c-In₂O₃, (W(In) + Oᵢ) complex, charge +3, on the In site with 6 O at 2.13 to 2.23 Å, atom: W with 7 O at 1.87 to 2.06 Å, part of the defect / r²SCAN / ground-state Bader charge of W: 3.01 e
bare W(110), W atom (in C5O5W; bonded to 5 C, and to 3 W of the surface) of the adsorbed product of the step W(CO)6 → W(CO)5* + CO*, coverage 0.88 per nm² / r2SCAN on r2SCAN+rVV10 geometries (remark: the product may have lower forms) / ground-state Bader charge of W: 1.22 e / final-state Bader charge of W, including the core-hole charge: 0.80 e / Bader electrons gained by the adsorbate upon core-hole creation (overestimates the charge transfer): 1.09
2H-WS2 in P63/mmc, C on S's site next to a vacancy of W, 2H polytype, at the measured lattice, charge 0 / r²SCAN / W Bader charge (one atom, 3.1 Å from the defect center): 1.37 e / W Bader charge (one atom, 3.2 Å from the defect center): 1.41 e / W Bader charge (one atom, 3.4 Å from the defect center): 1.41 e / W Bader charge (one atom, 3.5 Å from the defect center): 1.46 e / S Bader charge (one atom, 3.5 Å from the defect center): -0.72 e / S Bader charge (one atom, 3.7 Å from the defect center): -0.72 e
amorphous HfO2 between W(110) electrodes with 6.2 more O per nm², W atom (bonded to 13 W at 2.51 to 3.17 Å; 2.3 Å into the electrode from the electrode's outer plane) in a stack / r²SCAN (remark: one small model of the interface; the stack has a lower, rebuilt form) / ground-state Bader charge of W: 0.08 e
clean (0001)-oriented α-Al₂O₃ surface, W atom (bonded to 6 C) of intact adsorbed W(CO)6, adsorbed at an areal density of 0.73/nm² / r2SCAN on r2SCAN+rVV10 geometries / ground-state Bader charge of W: 1.59 e
NiAl in Pm-3m, W(Ni) / r²SCAN / Bader charge on W: -3.39 e / magnetic moment on the W atom: 0.0 μB / defect relaxation volume: 8.9 Å³ / shortest tungsten-aluminum distance: 2.55 Å / shortest tungsten-nickel distance: 2.89 Å
W-for-Ta substitution in amorphous Ta₄₀W₃₅Si₂₅, unweighted average over sites / r²SCAN (remark: a learned potential made the glass) / Bader charge of W: 0.00 e / Bader volume of W: 16.9 Å³ / local magnetic moment of W: 0.0 μB / shortest W–X distance (X = any atom): 2.49 Å
one W atom on a free-standing octahedral (1T) PtSe₂ monolayer missing one Se atom from its upper face, adsorption from the upper side, relaxed / r2SCAN+rVV10 / Bader charge of W: 1.07 e / site-projected moment of W (Hirshfeld scheme): 1.87 μB / net magnetic moment (spin): 2 μB / r_min(W–Pt): 2.46 Å
2H-WSe₂, (N(Se) + Vac(Se)) complex, 2H structure, lattice parameters fixed at measured values, net charge -1 / r²SCAN (remark: the ground state's spin is unsure) / W Bader charge (one atom, 3.6 Å from the defect center): 1.29 e / Se Bader charge (one atom, 3.6 Å from the defect center): -0.52 e / Se Bader charge (mean of 2 atoms, 4.2 Å from defect centre): -0.58 e / Se Bader charge (mean of 2 atoms, 4.3 Å from defect centre): -0.57 e / Se Bader charge (one atom, 4.8 Å from the defect center): -0.58 e / Se Bader charge (one atom, 4.9 Å from the defect center): -0.57 e
CuAl2 in I4/mcm, W migration by the vacancy mechanism, on Al's site, paired with a vacancy of Al / r²SCAN / q_Bader(W) at the transition state: -1.11 e / μ(W) at the transition state: 0.0 μB / defect relaxation volume in the saddle-point configuration: -8.0 Å³ / shortest W-Cu interatomic distance at the saddle point: 2.50 Å / shortest W-Al interatomic distance at the saddle point: 2.73 Å
W interstitial in a-TaN, relaxation started from the biggest holes in the network, averaged over sites / r²SCAN (remark: a learned potential made the glass) / Bader partial charge of tungsten at rest, not at the saddle point: 0.77 e / volume enclosed by the zero-flux surfaces around W at its equilibrium site: 15.6 Å³ / magnetic moment of W at its equilibrium site: 0.0 μB / shortest interatomic distance from W after relaxation: 2.03 Å
bare RuAl(110) surface, W atom (bonded to 6 F, and to Ru of the surface) of intact adsorbed WF6, adsorbed at an areal density of 1.00/nm² / r2SCAN on r2SCAN+rVV10 geometries (remark: partly dissociated, with a bond stretched by over 18%; at best metastable, as a reacted form is lower) / ground-state Bader charge of W: 2.42 e / final-state Bader charge of W, including the core-hole charge: 2.04 e / Bader electrons gained by the adsorbate upon core-hole creation (overestimates the charge transfer): 1.18
a-SiO₂ between two W(110) contacts (1.8 extra O/nm²), W atom (bonded to 14 W at 2.72 to 3.17 Å; 4.4 Å into the electrode from the electrode's outer plane) in a stack / r²SCAN (remark: one small model of the interface; the stack has a lower, rebuilt form) / ground-state Bader charge of W: 0.01 e
Ti₃SiC₂ in P6₃/mmc, W(Si) / r²SCAN / Bader charge on W: -0.72 e / magnetic moment on the W atom: 0.0 μB / defect relaxation volume: 5.6 Å³ / shortest tungsten-titanium distance: 2.75 Å / shortest tungsten-silicon distance: 2.82 Å
gaseous tetrafluorooxotungsten (WOF4), W atom (bonded to O and 4 F), molecule in vacuo / r2SCAN on r2SCAN+rVV10 geometries / ground-state Bader charge of W: 3.16 e / final-state Bader charge of W, including the core-hole charge: 3.09 e
single W atom on freestanding 1H-TaS₂ monolayer with one S vacancy in the top S layer, adsorption from the upper side, relaxed / rev-vdW-DF2 / Bader charge of W: 0.28 e / site-projected moment of W (Hirshfeld scheme): 0.00 μB / net magnetic moment (spin): 0 μB / r_min(W–S): 2.43 Å / r_min(W–Ta): 2.57 Å
(0001) face of ruthenium with 25% of its hcp hollows filled by oxygen in a 2×2 superstructure, W atom (in C5O5W; bonded to 5 C, and to 3 Ru of the surface) of reacted W(CO)6 (split into C5O5W (on Ru) and CO (on Ru)), adsorbed at an areal density of 0.99/nm² / r2SCAN on r2SCAN+rVV10 geometries (remark: other products may be lower) / ground-state Bader charge of W: 1.49 e / final-state Bader charge of W, including the core-hole charge: 1.12 e / Bader electrons gained by the adsorbate upon core-hole creation (overestimates the charge transfer): 1.03
clean Rh(111), W atom (in Cl5W; bonded to 5 Cl, and to 3 Rh of the surface) of reacted WCl6 (split into Cl5W (on Rh) and Cl (on Rh)), adsorbed at an areal density of 1.01/nm² / r2SCAN on r2SCAN+rVV10 geometries (remark: other products may be lower) / ground-state Bader charge of W: 1.79 e / final-state Bader charge of W, including the core-hole charge: 1.32 e / Bader electrons gained by the adsorbate upon core-hole creation (overestimates the charge transfer): 1.25
Mo in Im-3m, vacancy-mediated migration of tungsten, occupying the Mo lattice site, associated with a missing Mo atom / r²SCAN / q_Bader(W) at the transition state: -0.01 e / μ(W) at the transition state: 0.0 μB / defect relaxation volume in the saddle-point configuration: -5.7 Å³ / shortest W-Mo interatomic distance at the saddle point: 2.66 Å
Ta₂C in P-3m1, Wᵢ / r²SCAN / Bader charge on W: -1.25 e / magnetic moment on the W atom: 0.0 μB / defect relaxation volume: 24.2 Å³ / shortest tungsten-carbon distance: 2.41 Å / shortest tungsten-tantalum distance: 2.43 Å
one W atom on a free-standing octahedral (1T) HfS₂ monolayer missing one S atom from its upper face, landing site for approach from below / r2SCAN+rVV10 / Bader charge of W: 0.40 e / r_min(W–S): 2.30 Å / r_min(W–Hf): 2.79 Å
IrO₂ in P4₂/mnm, vacancy-mediated migration of tungsten, occupying the Ir lattice site, associated with a missing Ir atom / r²SCAN / q_Bader(W) at the transition state: 3.02 e / μ(W) at the transition state: 0.01 μB / defect relaxation volume in the saddle-point configuration: 1.5 Å³ / shortest W-O interatomic distance at the saddle point: 1.82 Å
single W atom on free-standing monolayer 1H-MoS₂ with a V_MoS6 vacancy complex (one Mo and its six S neighbours missing), as adsorbed / r2SCAN+rVV10 / Bader charge of W: 0.41 e / site-projected moment of W (Hirshfeld scheme): 0.40 μB / net magnetic moment (spin): 2 μB / r_min(W–S): 2.27 Å / r_min(W–Mo): 2.67 Å
pristine p(2×2)-reconstructed Si(100) with buckled dimers, W atom (in Cl2OW; bonded to O and 2 Cl, and to Si of the surface) of reacted WOCl4 (split into Cl2OW (on Si) and 2 × Cl (on Si)), adsorbed at an areal density of 0.85/nm² / r2SCAN on r2SCAN+rVV10 geometries (remark: other products may be lower) / ground-state Bader charge of W: 1.30 e